Simulation summary

With HSE06 on r2SCAN geometries, we obtain for Cd on Al's site at the threading screw (c-type) dislocation in Al1 N1 (P6_3mc) ([0001] Burgers vector, [0001] line, energetically preferred core among those found, defect–defect distance along the line 10.0 Å) (remark: not checked against measurements) a most stable charge state at the dislocation core with the Fermi level at mid-gap of -1 e, a ground-state charge of the defect in bulk material away from the dislocation, EF at the middle of the band gap of -1 e, a charge transition level ε(0/-1) at the dislocation core, relative to the bulk VBM of 2.06 eV, a charge transition level ε(+1/0) in the bulk, relative to the VBM of 0.31 eV and a charge transition level ε(0/-1) in the bulk, relative to the VBM of 1.01 eV. Calculations on the surface reaction SiH4* → SiH3* + H* over Si-terminated CoSi2(111) with a preadsorbed ethylcyclopentadienyl density of 3.4 per nm² (in-plane cell area 1.49 nm²) with harmonic transition-state theory on r2SCAN+rVV10//rev-vdW-DF2 (remark: the same calculation in rev-vdW-DF2 missed its lab check on clean surfaces' barriers; the layer has a lower arrangement that the search missed; the barrier may be too high, as the path starts above the reactants' lowest state; DFT didn't follow the whole path) yield a log10 of the forward rate constant in s⁻¹ at 200 °C of 0.8, a log10 of the forward rate constant in s⁻¹ at 300 °C of 2.5, a log10 of the forward rate constant in s⁻¹ at 400 °C of 3.7 and a log10 of the probability of reaction per impinging gas molecule at 300 °C, provided the layer does not block it of -9.6. With r²SCAN, we obtain for an O atom (bonded to 1 In, 1 Ga and 1 Zn; 1.65 Å from the defect) at interstitial H (charge +1; as a hydroxyl; nearest metals Ga at 2.4 Å, Ga at 2.4 Å, Zn at 2.6 Å, Zn at 2.7 Å and In at 2.8 Å) in amorphous In-Ga-Zn oxide (In:Ga:Zn = 1:2:1) (remark: not checked against measurements; a learned potential made the glass; without the cell's charged background, about 0.2 eV higher per unit of positive charge; with the core hole its sign may differ) an initial-state ΔBE(O 1s) vs. the O mean in the defect-free film of 0.12 eV and an initial-state oxygen 1s core-electron binding energy minus that of the same atom without the defect of 0.46 eV. With HSE06 on r2SCAN geometries, we obtain for an In atom (bonded to 5 O; 3.40 Å from the defect) at an O vacancy holding one H (charge +1; as H on metal; the missing O was bonded to 3 In and 1 Zn; nearest metals In at 2.1 Å, In at 2.2 Å, In at 2.5 Å, Zn at 2.7 Å and In at 3.6 Å) in indium zinc oxide (amorphous, 2 In per 1 Zn) (remark: such values missed their lab check, which had only other elements; a learned potential made the glass; includes a lasting rearrangement of the glass) a quadrupole coupling constant C_Q of ¹¹⁵In of 213 MHz. Calculations on F_O in amorphous In-Ga-Zn-O (In:Ga:Zn = 5:1:6) with HISS (remark: a learned potential made the glass; not checked against measurements; some of the neutral vacancies are shallow in r2SCAN, and may ionise in a larger cell) yield a standard deviation over sites of the Fermi level, counted upwards from the conduction band minimum, at which the ion takes two electrons and parts into a neutral O vacancy and a distant ion (charge +1) of 0.33 eV. With r2SCAN with semicore states, we obtain for an In atom (bonded to 6 O at 2.13 to 2.25 Å) in amorphous indium gallium zinc oxide with an atomic ratio of In:Ga:Zn = 2:1:2 (pristine, quenched model 7) (remark: such values missed their lab check, which had only other elements; a learned potential made the glass) a quadrupole coupling constant C_Q of ¹¹⁵In of 159 MHz. Calculations on V_O near the interface of orthorhombic HfO2 with its (100) face on amorphous Al2O3 (0.1 Å from interface 2 in a-Al2O3, coordinated by 2 Al and 2 Hf) with HSE06 (remark: one site in one model; this method missed its lab check) yield an a_iso (27Al, atom with the most spin, q = +1) of 344.4 MHz. With r2SCAN with half a core hole, we obtain for an O atom (neighbours Ga at 1.86 Å (which has 3 O), In at 2.12 Å (5 O), In at 2.19 Å (5 O); 3.13 Å from the defect) at an O vacancy (charge 0; the missing O was bonded to 1 In, 1 Ga and 2 Zn; nearest metals Ga at 1.5 Å, In at 1.9 Å, Zn at 2.4 Å, Zn at 2.5 Å and Zn at 3.6 Å) in amorphous InGaZnO4 with a low mass density of 5.24 g cm⁻³ (broadened by 1 eV, energy scale aligned to the experimental peak of ZnO) (remark: not checked against measurements; a learned potential made the glass) an O K-edge absorption intensity at the top of peak 1 of 4 (as a cross section) of 1.00 Mb, a σ_abs at O K-edge peak 2 of 4 of 0.78 Mb, an oxygen K-edge X-ray absorption cross section at peak 3 of 4 of 0.76 Mb and an O K-edge absorption cross section at the 4th of 4 peaks of 0.82 Mb. With r²SCAN, we obtain for S substituting for As complexed with Cu substituting for Ga in zinc blende GaAs (F-43m) (charge -1, C3v symmetry, atom: the defect's S, with 1 Cu and 3 Ga as neighbours) an Einstein wavenumber ν̃_E in the stiffest direction with the remaining atoms held fixed of 261 cm-1, an Einstein wavenumber along the intermediate principal axis (all other atoms fixed) of 261 cm-1, a lowest vibrational wavenumber from the single-atom partial Hessian (all other atoms frozen) of 242 cm-1 and an Einstein frequency along the stiffest axis (all other atoms fixed, 64-site supercell, single k-point) of 260 cm-1. With harmonic transition-state theory on r2SCAN+rVV10//rev-vdW-DF2, we obtain for the reaction CH3C(CH2)CH2* → tmm* + H* on Al-terminated Ni2Al3(10-11) (tmm: trimethylenemethane) (remark: the same calculation in rev-vdW-DF2 missed its lab check on barriers) a log10 of the forward rate constant in s⁻¹ at 200 °C of 4.5, a log10 of the forward rate constant in s⁻¹ at 300 °C of 6.0, a log10 of the forward rate constant in s⁻¹ at 400 °C of 7.1 and a common logarithm of the rate constant of the back reaction in s⁻¹ per site, at 300 °C and unit coverages of -0.5. Calculations on cleavage through a sheet of Ge on Mo sites in the (100) plane of Mo (Im-3m) (Ge coverage 2.52 atoms nm⁻² or 1 per 4 primitive 1×1 cells, no net cell charge, cleavage through a 1.58 Å interlayer gap) with PBEsol on rescaled r2SCAN geometries (remark: the same calculation in r2SCAN missed its lab check; may be of another magnetic state) yield a relaxed ΔW_sep per Ge atom (bulk-to-surface E_seg, negative if embrittling) of -1.95 eV and a relaxed (W_sep − W_sep,pure)/W_sep,pure of -11.2 %. Calculations on an O atom (bonded to 3 Ga; 3.26 Å from the defect) at interstitial H (charge -1; as H on metal; nearest metals Ga at 1.6 Å, Ga at 2.3 Å, Ga at 3.0 Å, Ga at 3.1 Å and Ga at 3.2 Å) in amorphous Ga2O3 with HSE06 on r2SCAN geometries (remark: such values missed their lab check; a learned potential made the glass; usually not the lowest form at this charge) yield a ¹⁷O QCC (C_Q) of 6.36 MHz.